First-principles data

CaSnTe2 (space group R-3m) by HSE06 -> E_f -1.01 eV per atom
TaW4Ru (space group Cmm2, no. 35) by vdW-DF -> calculated bandgap 0.00 eV
B3Al2P4As (space group R3m, no. 160) by PET-MAD-S 1.6 (machine-learned potential) -> C44 62.45 GPa, Poisson's ratio (Hill) 0.225, Vickers hardness (empirical model) 11.02 GPa, longitudinal wave velocity of the polycrystalline aggregate 8.136 km/s, aggregate shear-wave velocity V_S 4.849 km/s, Debye temperature derived from elastic moduli 644.3 K
TaNbCrRu (space group P4mm) by r2SCAN -> min. optical phonon freq. at Γ (imag. as negative) 115.1 cm-1
In3GaS3Se3 (space group R3, no. 146) by HSE06 -> calculated direct gap E_g,dir 0.423 eV
Ti6Zn2AlIn3 (space group I4mm, no. 107) by PBEsol -> V/N 16.8 A^3/atom
Mo2WAl9 (space group Fmmm, no. 69) by HSE06 -> V/N 14.9 A^3/atom
BaLaAgS3 (space group Cmcm, no. 63) by PBEsol -> calculated bandgap 1.71 eV